When the gas-phase dissociative electron attachment e⁻ + BCpMe2 → BMe2⁻ + Cp is calculated with r²SCAN-D4//ωB97X-D3(BJ) (remark: not checked against measurements), the thermochemical threshold energy at 0 K is 3.52 eV. When a substitutional vanadium impurity at the Zr site in m-ZrO2 (charge -2, spin 3/2, about C1 symmetry) is calculated with DD-PBE0 on HSE06 geometries, the net spin on all the O atoms is 0.25 electrons, the net spin on all the V atoms is 2.67 electrons and the net spin on all the Zr atoms is 0.08 electrons. When an O vacancy near the interface of SiO2 on the polar faces of GaN (3.0 Å into the amorphous SiO2 from interface 1, the Ga face, (0001), of GaN against SiO2, total charge +1, reaction: Si-H-Si → Si-Si + H on a nearby anion) is calculated with r²SCAN + transition-state theory with a kT/h prefactor (remark: one path at one site in one model; not checked against measurements), the log10 of the zero-point-corrected forward rate per second (at 125 °C) is -14.3 and the log10 of the zero-point-corrected forward rate per second (at 400 °C) is -3.0. When a defect pair of a substitutional S impurity at the O site and a substitutional Zr impurity at the Si site (SO–ZrSi) in α-quartz SiO2 in P3_221 (charge -1, spin 1/2, about C1 symmetry, nucleus: Si with 4 O at 1.60 to 1.62 Å, 5.05 Å from the atom with the most spin) is calculated with HSE06, the net spin on the atom (in its Voronoi cell) is 0.003 electrons, the net s spin on the atom (in its PAW sphere) is 0.001 electrons and the net p spin on the atom (in its PAW sphere) is 0.001 electrons.